Computed values

Q: What does r2SCAN with HSE06 band edges give for interstitial Si ($\mathrm{Si_{i}}$) in InAlP$_2$ in #115 (remark: a lower state may be missing)?
A: The (0/+2) charge transition level above the VBM is 1.18 eV and the (0/+2) charge transition level below the CBM is 1.09 eV.

Q: What does HSE06 + a hydrogenic model with r2SCAN's band mass give for Zn on the Bi site (ZnBi) in BiSbTe$_3$ in #10 (alloy with ordered site occupancies) (remark: an unsure finite-size correction; spin-orbit coupling matters here, and is left out; this method missed its lab check)?
A: The (-1/0) charge transition level above the VBM is 0.00 eV and the (-1/0) charge transition level below the CBM is 0.63 eV.

Task: estimate the r2SCAN with HSE06 band edges result for interstitial P ($\mathrm{P_{i}}$) in ZrSiO$_4$ in #141 (remark: a lower state may be missing; the guest may have taken a host atom's site; an unsure finite-size correction; the host's gap may be too narrow).
Answer: (+3/+5) charge transition level above the VBM 2.77 eV and (+3/+5) charge transition level below the CBM 3.67 eV

Task: estimate the hybrid DFT (HSE06) result for interstitial C in rhombohedral YOF in R-3m (remark: a lower state may be missing; the host's gap may be too narrow; this method missed its lab check).
Answer: (-2/-1) charge transition level above the VBM 4.36 eV and (-2/-1) charge transition level below the CBM 2.28 eV

Q: What does DFT (r2SCAN) give for the complex formed by Ca on the Ga site and P on the N site (CaGa–PN) in GaN (spin magnetic moments of 1 and 0 μB in charge states +2 and +1, respectively, metastable in charge state +2) (remark: it has rearranged away from the named sites; one charge is never the lowest (negative U); one charge would lose its carrier to a band; this method missed its lab check)?
A: The (+1/+2) charge transition level above the VBM is -0.36 eV and the (+1/+2) charge transition level below the CBM is 2.73 eV.

Q: What does DD-RSH-CAM give for Br on the Sb site (BrSb) in Al$_8$SbAs$_7$ in #216 (alloy with ordered site occupancies) (remark: a less sure level; may be too deep; a charge may not be stable)?
A: The (+1/+2) charge transition level above the VBM is 1.40 eV, the (+1/+2) charge transition level below the CBM is 0.39 eV, the (0/+1) charge transition level above the VBM is 1.44 eV and the (0/+1) charge transition level below the CBM is 0.35 eV.

Task: estimate the PBEsol on r2SCAN geometries result for an Mo atom dissolved interstitially in amorphous MgAl$_2$O$_4$ (averaged over the lowest-energy site in each cell) (remark: not checked against measurements; a learned potential made the glass).
Answer: (+3/+4) charge transition level above the VBM 1.58 eV and (+2/+3) charge transition level above the VBM 2.33 eV

Task: estimate the hybrid DFT (HSE06) result for interstitial Mo in 2H-WSe2 in P63/mmc (remark: a lower state may be missing; less sure for a partly filled d or f shell; a charge may not be stable; this method missed its lab check).
Answer: (+2/+3) charge transition level above the VBM 0.01 eV, (+2/+3) charge transition level below the CBM 1.50 eV, (-1/0) charge transition level above the VBM 1.48 eV and (-1/0) charge transition level below the CBM 0.04 eV

Task: estimate the hybrid DFT (HSE06) result for Er on Zr's site in ZrO2 in Pca21 (remark: the host's gap may be too narrow; not checked against measurements; 4f levels left out).
Answer: (-1/+1) charge transition level above the VBM 0.85 eV

Task: estimate the DD-r2SCAN result for the As–vacancy pair (AsC–VC) in diamond (C) (spin magnetic moments of 1 and 0 μB in charge states 0 and -1, respectively).
Answer: (-1/0) charge transition level above the VBM 1.46 eV and (-1/0) charge transition level below the CBM 4.13 eV

Q: What does hybrid DFT (HSE06) give for C on Al's site next to Ga on Al's site in alpha-Al2O3 in R-3c (in its lowest form at each charge) (remark: not checked against measurements)?
A: The (+2/+3) charge transition level above the VBM is 0.26 eV, the pressure derivative of the (+3/+2) level position above the valence-band maximum is -15 meV/GPa and the pressure coefficient of E$_C$ − ε(+3/+2) is 66 meV/GPa.

Task: estimate the DFT (r2SCAN) result for N on O's site in rutile SnO2 in P42/mnm (net spin 2 μB at charge +1 and 1 μB at charge 0) (remark: one charge is never the lowest (negative U); one charge would lose its carrier to a band; this method missed its lab check).
Answer: (0/+1) charge transition level above the VBM -0.42 eV and (0/+1) charge transition level below the CBM 2.20 eV